- Ga2TeSe(11-20) surface in R-3m, 5.9 Å film: PBE+D3(BJ) work function 4.59 eV
- PtCoO2 delafossite(11-20) surface, 5.6 Å film: GGA-PBEsol work function 4.92 eV